Simulation summary

Within HSE06, the (010) surface of Pb4SnS3Se2 in Imm2 (11.9 Å film) is found to have an ionization potential (IP) of 4.6 eV.